First-principles data

* ordered W₀.₄Mo₀.₆S₀.₈Se₁.₂ in Cm, No. 8: rev-vdW-DF2 hole mass (harmonic mean over directions) 0.824 m_e
* CaCdI₄ in C2/m, No. 12, two-dimensional crystal, 2 monolayers: r²SCAN+D3(BJ) (remark: doubtful) hole mass (harmonic mean over directions) 0.740 m_e
* ordered In₀.₂Ga₀.₈P in R3m, No. 160: DFT-PBEsol hole mass (harmonic mean over directions) 0.250 m_e
* AgBiF₄ in P4/mmm, No. 123: vdW-DF3-opt2 (remark: doubtful) hole mass (harmonic mean over directions) 5.637 m_e
* rutile SnO2 in P42/mnm: DFT-PBEsol hole mass (harmonic mean over directions) 1.390 m_e
* ordered Ga₀.₅Al₀.₂₅In₀.₂₅Te₀.₅S₀.₅ in Cm, No. 8: rev-vdW-DF2 hole mass (harmonic mean over directions) 0.407 m_e
* ZrHf2SeS5 in Cm: DFT-r2SCAN hole mass (harmonic mean over directions) 0.756 m_e
* Rh₂BiPS₂ in P2₁, No. 4: mBJ hole mass (harmonic mean over directions) 0.535 m_e
* half-Heusler TiRhSb in F-43m: DFT (LDA) hole mass (harmonic mean over directions) 0.699 m_e
* ordered Hg₀.₅Zn₀.₅S in Pmn2₁, No. 31: DFT-PBEsol (remark: doubtful) hole mass (harmonic mean over directions) 0.196 m_e
* Mg2VI6 in C2/m, sheet, 2 layers: HSE12 hole mass (harmonic mean over directions) 1.058 m_e, largest spin moment on one atom 2.825 μB
* ordered Cd₀.₈Hg₀.₂Se in I4̄m2, No. 119: DFT-r2SCAN hole mass (harmonic mean over directions) 0.175 m_e